First-principles data

formula, symmetry, system, theory, result
Rh4Zn3Sb, I4/mmm, -, DFT (PBEsol), "C33 292.1 GPa; C44 99.02 GPa; Poisson's ratio (Voigt–Reuss–Hill average) 0.313; longitudinal wave velocity of the polycrystalline aggregate 5.365 km/s; speed of sound (shear waves, polycrystal) 2.799 km/s; ΘD (elastic) 387.4 K"
CaAu3Ni2, P6/mmm, on the lattice of BaAu3Ni2, DFT (r2SCAN), "C33 170.6 GPa; C44 45.62 GPa; maximum local spin moment 0.329 μB; Poisson's ratio (Voigt–Reuss–Hill average) 0.326; longitudinal wave velocity of the polycrystalline aggregate 3.423 km/s; speed of sound (shear waves, polycrystal) 1.741 km/s"
YOs2Ge2, I4/mmm, -, DFT (PBEsol), "C33 247.9 GPa; C44 67.16 GPa; Poisson's ratio (Voigt–Reuss–Hill average) 0.325; longitudinal wave velocity of the polycrystalline aggregate 4.622 km/s; speed of sound (shear waves, polycrystal) 2.354 km/s; ΘD (elastic) 302.9 K"
Pt5CuSi, P4/mmm, lattice fixed to that of Pt5AgSi, DFT (PBEsol), "C33 251.3 GPa; C44 70.26 GPa; Poisson's ratio (Voigt–Reuss–Hill average) 0.345; longitudinal wave velocity of the polycrystalline aggregate 4.151 km/s; speed of sound (shear waves, polycrystal) 2.018 km/s; ΘD (elastic) 271.6 K"
Mg4Au3Sb, I4/mmm, -, DFT (r2SCAN), "C33 108.7 GPa; C44 33.78 GPa; Poisson's ratio (Voigt–Reuss–Hill average) 0.344; longitudinal wave velocity of the polycrystalline aggregate 3.515 km/s; speed of sound (shear waves, polycrystal) 1.716 km/s; ΘD (elastic) 215.0 K"
NaMgSbCl6, P312, -, DFT (PBEsol), "C33 22.51 GPa; C44 7.59 GPa; Poisson's ratio (Voigt–Reuss–Hill average) 0.315; longitudinal wave velocity of the polycrystalline aggregate 3.439 km/s; speed of sound (shear waves, polycrystal) 1.787 km/s; ΘD (elastic) 201.9 K"
Ga6C3N2, R-3m, -, DFT (r2SCAN), "C33 293.0 GPa; C44 87.54 GPa; Poisson's ratio (Voigt–Reuss–Hill average) 0.238; longitudinal wave velocity of the polycrystalline aggregate 6.933 km/s; speed of sound (shear waves, polycrystal) 4.065 km/s; ΘD (elastic) 584.4 K"
ZrPd, P4/nmm, lattice fixed to that of NbPd, DFT (PBEsol), C33 327.9 GPa; C44 96.19 GPa; Poisson's ratio (Voigt–Reuss–Hill average) 0.366
Zn3N2, R-3c, -, DFT (PBEsol), "C33 188.4 GPa; C44 37.01 GPa; Poisson's ratio (Voigt–Reuss–Hill average) 0.358; longitudinal wave velocity of the polycrystalline aggregate 5.716 km/s; speed of sound (shear waves, polycrystal) 2.686 km/s; ΘD (elastic) 402.3 K"
ordered CaIn0.8Al0.2, P4/mmm, -, DFT (r2SCAN), C33 48.22 GPa; C44 41.92 GPa; Poisson's ratio (Voigt–Reuss–Hill average) 0.256
YNi4SnAl2, R-3m, -, DFT (PBEsol), "C33 109.8 GPa; C44 38.18 GPa; Poisson's ratio (Voigt–Reuss–Hill average) 0.322; longitudinal wave velocity of the polycrystalline aggregate 4.884 km/s; speed of sound (shear waves, polycrystal) 2.503 km/s; ΘD (elastic) 336.8 K"
TiNbInC, P-3m1, -, DFT (PBEsol), "C33 277.1 GPa; C44 104.3 GPa; Poisson's ratio (Voigt–Reuss–Hill average) 0.219; longitudinal wave velocity of the polycrystalline aggregate 6.382 km/s; speed of sound (shear waves, polycrystal) 3.828 km/s; ΘD (elastic) 510.4 K"